LAK run on rhombohedral sodium bismuthate (space group #161), starting from the R3c structure finished: hole mass (harmonic mean over directions) = 7.260 m_e